Calculated properties

r2SCAN+rVV10 predicts that a film of P4/nmm NdOCl (001) on P-43n Ag3PO4 (100) has a W_sep of 1.08 J/m², a smallest cross-interface atomic separation of 2.46 angstrom and an interface dipole barrier of 0.506 eV.

r2SCAN+rVV10 gives a film of P4/nmm ThOS (001) on I4/mmm Ba2SnO4 (001) a W_sep of 0.620 J/m², a smallest cross-interface atomic separation of 3.09 angstrom and an interface dipole barrier of 1.34 eV.

r2SCAN+rVV10 predicts that P63/mmc Ti2AlC(0001) on Pnma Ca2Sn(100) (remark: this method failed a lab check: work of separation) has a W_sep of 1.69 J/m².

r2SCAN+rVV10 gives a film of P63/mmc Tl (0001) on Fm-3m TaN (100) a W_sep of 1.11 J/m², a smallest cross-interface atomic separation of 3.04 angstrom and a work function of Tl minus that of TaN of 0.580 eV.

r2SCAN+rVV10 predicts that Pa-3 PtAs2(100) on C2/m Ga4GeO8(001) has a W_sep of 1.17 J/m², a smallest cross-interface atomic separation of 1.76 angstrom and an interface dipole barrier of -0.962 eV.

r2SCAN+rVV10 gives a film of Pmmn CuTe (001) on I-42d CaGeN2 (001) (remark: this method failed a lab check: work of separation) a W_sep of 0.524 J/m².

r2SCAN+rVV10 gives a film of Cmc21 K2Se3 (100) on R-3 ZnTiO3 (10-14) a W_sep of 0.685 J/m², a smallest cross-interface atomic separation of 2.44 angstrom and an interface dipole barrier of -0.457 eV.

r2SCAN+rVV10 gives a film of Pm-3m Na3OCl (110) on F-43m AlSb (110) a W_sep of 1.63 J/m², a smallest cross-interface atomic separation of 1.77 angstrom and an interface dipole barrier of -4.86 eV.

r2SCAN+rVV10 gives a film of Fm-3m ScS (100) on Pnma Sb2S3 (100) (remark: this method failed a lab check: work of separation) a W_sep of 0.991 J/m².

r2SCAN+rVV10 predicts that a film of Pnnm CrB4 (100) on Pnma PdGe (101) has a W_sep of 3.51 J/m², a smallest cross-interface atomic separation of 2.12 angstrom and a work function of CrB4 minus that of PdGe of -0.976 eV.

r2SCAN+rVV10 predicts that a film of Fd-3m Gd2Ti2O7 (100) on R-3m KPrO2 (10-14) has a W_sep of 1.37 J/m², a smallest cross-interface atomic separation of 1.99 angstrom and an interface dipole barrier of 3.50 eV.

r2SCAN+rVV10 gives a film of Cmcm CaSO4 (010) on C2/c BiVO4 (010) a W_sep of 0.654 J/m², a smallest cross-interface atomic separation of 2.50 angstrom and an interface dipole barrier of -0.156 eV.

r2SCAN+rVV10 predicts that a film of P63/mmc Os (10-10) on Im-3m Fe (100) has a W_sep of 5.57 J/m², a smallest cross-interface atomic separation of 2.45 angstrom and a work function of Os minus that of Fe of 1.26 eV.

r2SCAN+rVV10 predicts that a film of Fm-3m TaN (100) on Fm-3m Ir (100) has a W_sep of 4.97 J/m², a smallest cross-interface atomic separation of 2.40 angstrom and a work function of TaN minus that of Ir of -2.58 eV.

r2SCAN+rVV10 predicts that a film of P63/mmc Cr2AlC (10-10) on R-3m RbTmO2 (10-14) (remark: this method failed a lab check: work of separation) has a W_sep of 0.879 J/m².

r2SCAN+rVV10 predicts that a film of I-42d CuInTe2 (103) on R-3m CuInO2 (11-20) has a W_sep of 0.955 J/m², a smallest cross-interface atomic separation of 1.98 angstrom and an interface dipole barrier of 0.366 eV.

r2SCAN+rVV10 gives a film of Cmcm YGe (001) on P-3m1 Ge2As2Te5 (0001) (remark: this method failed a lab check: work of separation) a W_sep of 0.914 J/m².

r2SCAN+rVV10 gives a film of Pnnm FeSe2 (001) on Cmcm Ta3N5 (001) a W_sep of 1.10 J/m², a smallest cross-interface atomic separation of 1.89 angstrom and an interface dipole barrier of 0.631 eV.

r2SCAN+rVV10 predicts that a film of I-42d SiO2 (001) on C2/c BiVO4 (010), fit 2 has a W_sep of 2.25 J/m², a smallest cross-interface atomic separation of 1.67 angstrom and an interface dipole barrier of 1.22 eV.

r2SCAN+rVV10 predicts that a film of Pm-3m Ti3AlN (100) on Pm-3m RuAl (100) has a W_sep of 7.48 J/m², a smallest cross-interface atomic separation of 2.50 angstrom and a work function of Ti3AlN minus that of RuAl of -0.630 eV.

r2SCAN+rVV10 predicts that a film of P6/mmm BaAg5 (11-21) on Im-3m Ra (100) has a W_sep of 1.07 J/m², a smallest cross-interface atomic separation of 3.42 angstrom and a work function of BaAg5 minus that of Ra of 0.969 eV.

r2SCAN+rVV10 predicts that F-43m CdS(100) on I4mm Pb2ZrTiO6(110) [perovskite (100)] has a W_sep of 1.04 J/m², a smallest cross-interface atomic separation of 2.19 angstrom and an interface dipole barrier of 0.0884 eV.

r2SCAN+rVV10 predicts that a film of Fm-3m PtSn2 (111) on P4mm PbTiO3 (100), fit 2 (remark: this method failed a lab check: work of separation) has a W_sep of 0.742 J/m².

r2SCAN+rVV10 gives a film of P63/mmc BN (0001) on F-43m InSb (110) a W_sep of 0.218 J/m², a smallest cross-interface atomic separation of 3.59 angstrom and an interface dipole barrier of -0.176 eV.

r2SCAN+rVV10 predicts that a film of P-3m1 ZrSe2 (0001) on P42/mnm MgF2 (100), fit 2 has a W_sep of 0.174 J/m², a smallest cross-interface atomic separation of 2.95 angstrom and an interface dipole barrier of -0.0375 eV.

r2SCAN+rVV10 predicts that F-43m BN(110) on F-43m ZrCoBi(110) has a W_sep of 1.71 J/m², a smallest cross-interface atomic separation of 2.01 angstrom and an interface dipole barrier of 1.77 eV.

r2SCAN+rVV10 predicts that a film of Fm-3m Ag (111) on F-43m AlSb (110) (remark: this method failed a lab check: work of separation) has a W_sep of 1.20 J/m².

r2SCAN+rVV10 predicts that a film of Im-3m Li (100) on Fm-3m ThN (100) has a W_sep of 1.34 J/m², a smallest cross-interface atomic separation of 2.00 angstrom and a work function of Li minus that of ThN of 0.511 eV.

r2SCAN+rVV10 predicts that I4/mcm Ta2B(211) on Fd-3m LiGa(100) has a W_sep of 2.89 J/m², a smallest cross-interface atomic separation of 2.18 angstrom and a work function of Ta2B minus that of LiGa of 0.797 eV.

r2SCAN+rVV10 predicts that a film of F-43m HoNiSb (110) on I-42d CuInS2 (110) has a W_sep of 1.45 J/m², a smallest cross-interface atomic separation of 2.29 angstrom and an interface dipole barrier of -1.16 eV.

r2SCAN+rVV10 gives a film of P63/mcm Zr5Ge3 (0001) on P63/mmc CaIn2P2 (0001) (remark: this method failed a lab check: work of separation) a W_sep of 2.56 J/m².

r2SCAN+rVV10 gives a film of P6/mmm BaAg5 (10-10) on I4/mmm Gd2BiO2 (103) a W_sep of 1.04 J/m², a smallest cross-interface atomic separation of 2.44 angstrom and a work function of BaAg5 minus that of Gd2BiO2 of 0.536 eV.